Calculated properties

In the lab, YAlO3 (Pnma) shows a refractive index of 1.95 (single crystal, at 370 nm, Ce-activated). In the lab, YAlO3 (perovskite) shows a refractive index of 1.94 (emission peak 347 nm). We ran r2SCAN shifted to the HSE06 gap on YAlO3 [Cmcm, orthorhombic] and found that its index of refraction along a at a wavelength of 589 nm is 1.80, its refractive index n along [010] at λ = 589 nm is 1.80 and its refractive index for 589 nm light polarised parallel to the c-axis is 1.79. When GaCrF6 [R-3, rhombohedral] is calculated with r2SCAN+U shifted to the HSE06 gap, the ordinary refractive index at 589 nm is 1.53 and the refractive index for 589 nm light polarised parallel to the c-axis is 1.54. We ran r2SCAN+rVV10 shifted to the HSE06 gap on LiAgI2 [P3m1, trigonal] and found that its ordinary refractive index at 589 nm is 2.03 and its refractive index for 589 nm light polarised parallel to the c-axis is 2.04. We ran r2SCAN shifted to the HSE06 gap on ZnRhF5 [C2/c] and found that its principal refractive index at 589 nm (6° from a) is 1.72, its refractive index n along [010] at λ = 589 nm is 1.73 and its refractive index at 589 nm nearly normal to the ab plane is 1.77. We ran r2SCAN shifted to the HSE06 gap on AgPt(SO4)2 [C2/m] and found that its refractive index n along [010] at λ = 589 nm is 2.04, its principal refractive index at 589 nm (43° from a) is 2.04 and its index of refraction at 589 nm for light polarized 46° from the c-axis is 2.22. When SrMn2CrF8 [Cmmm, orthorhombic] is calculated with r2SCAN+U shifted to the HSE06 gap, the index of refraction along a at a wavelength of 589 nm is 1.48, the refractive index n along [010] at λ = 589 nm is 1.48 and the refractive index for 589 nm light polarised parallel to the c-axis is 1.51. When SrCl2F2 [C2/m, monoclinic] is calculated with r2SCAN shifted to the HSE06 gap, the refractive index n along [010] at λ = 589 nm is 1.48, the principal refractive index at 589 nm (28° from a) is 1.49 and the index of refraction at 589 nm for light polarized 38° from the c-axis is 1.89. We ran r2SCAN shifted to the HSE06 gap on Zr6SnO2F22 [P6_3mc, hexagonal] and found that its ordinary refractive index at 589 nm is 1.77 and its refractive index for 589 nm light polarised parallel to the c-axis is 1.71. When Na2AgP2O7 [C2/c, monoclinic] is calculated with r2SCAN shifted to the HSE06 gap, the refractive index at 589 nm for light polarized almost perpendicular to the bc plane is 1.83, the refractive index n along [010] at λ = 589 nm is 1.90 and the index of refraction at 589 nm for light polarized 8° from the c-axis is 1.94. When C9H7FeO4 [P-1, triclinic] is calculated with r2SCAN+rVV10 shifted to the HSE06 gap, the principal refractive index at 589 nm (34° from a) is 1.88, the refractive index at 589 nm in a direction 13° from the b axis is 1.91 and the index of refraction at 589 nm for light polarized 38° from the c-axis is 2.04. We ran r2SCAN shifted to the HSE06 gap on Na4PbGe2S6 [C2, monoclinic] and found that its index of refraction at 589 nm for light polarized perpendicular to the ab-plane is 2.40, its refractive index n along [010] at λ = 589 nm is 2.46 and its index of refraction along a at a wavelength of 589 nm is 2.46. We ran r2SCAN+U shifted to the HSE06 gap on Sr2MnTiO6 [P4/mmm, tetragonal] and found that its ordinary refractive index at 589 nm is 2.48 and its refractive index for 589 nm light polarised parallel to the c-axis is 2.57. We ran r2SCAN+rVV10 shifted to the HSE06 gap on Rb3Na3MgBr8 [R-3m, rhombohedral] and found that its ordinary refractive index at 589 nm is 1.67 and its refractive index for 589 nm light polarised parallel to the c-axis is 1.68. When Rb10O3Br4 [I4/mmm] is calculated with r2SCAN+rVV10 shifted to the HSE06 gap, the ordinary refractive index at 589 nm is 1.67 and the refractive index for 589 nm light polarised parallel to the c-axis is 1.72. When FrTbCdSe3 [Cmcm, orthorhombic] is calculated with r2SCAN+rVV10 shifted to the HSE06 gap, the index of refraction along a at a wavelength of 589 nm is 2.51, the refractive index n along [010] at λ = 589 nm is 2.38 and the refractive index for 589 nm light polarised parallel to the c-axis is 2.54. When ScSbSe3 [P2_1/m, monoclinic] is calculated with r2SCAN+rVV10 shifted to the HSE06 gap, the refractive index at 589 nm nearly normal to the ab plane is 3.36, the principal refractive index at 589 nm (3° from a) is 3.83 and the refractive index n along [010] at λ = 589 nm is 3.95. When C11H16N6O6 [P-1, triclinic] is calculated with r2SCAN+rVV10 shifted to the HSE06 gap, the principal refractive index at 589 nm (18° from a) is 1.48, the refractive index at 589 nm in a direction 18° from the b axis is 1.85 and the index of refraction at 589 nm for light polarized 8° from the c-axis is 1.92. We ran r2SCAN+rVV10 shifted to the HSE06 gap on Ba3AsP [P2_1/c, monoclinic] and found that its refractive index at 589 nm nearly normal to the ab plane is 3.21, its refractive index n along [010] at λ = 589 nm is 3.36 and its principal refractive index at 589 nm (4° from a) is 3.87. We ran r2SCAN shifted to the HSE06 gap on K3NpF8 [I4/mmm, tetragonal] and found that its ordinary refractive index at 589 nm is 1.51 and its refractive index for 589 nm light polarised parallel to the c-axis is 1.50. When C3H8N4O2 [P2_1/c, monoclinic] is calculated with r2SCAN+rVV10 shifted to the HSE06 gap, the principal refractive index at 589 nm (33° from a) is 1.50, the refractive index n along [010] at λ = 589 nm is 1.77 and the index of refraction at 589 nm for light polarized 51° from the c-axis is 1.93. We ran r2SCAN+U shifted to the HSE06 gap on Mn2Fe3Ti(PO4)6 [P1, triclinic] and found that its index of refraction at 589 nm for light polarized 58° from the c-axis is 1.81, its principal refractive index at 589 nm (14° from a) is 2.24 and its index of refraction at 589 nm for light polarized 35° from the c-axis is 2.27. When C14H17ClO3S [P2_1, monoclinic] is calculated with r2SCAN+rVV10 shifted to the HSE06 gap, the refractive index n along [010] at λ = 589 nm is 1.66, the index of refraction at 589 nm for light polarized 38° from the c-axis is 1.71 and the principal refractive index at 589 nm (46° from a) is 1.76. When CaZr2TeO8 [Cmmm, orthorhombic] is calculated with r2SCAN shifted to the HSE06 gap, the index of refraction along a at a wavelength of 589 nm is 1.98, the refractive index n along [010] at λ = 589 nm is 1.94 and the refractive index for 589 nm light polarised parallel to the c-axis is 2.05. We ran r2SCAN shifted to the HSE06 gap on CaV2O6 [Pmn2_1, orthorhombic] and found that its index of refraction along a at a wavelength of 589 nm is 2.08, its refractive index n along [010] at λ = 589 nm is 2.24 and its refractive index for 589 nm light polarised parallel to the c-axis is 2.02.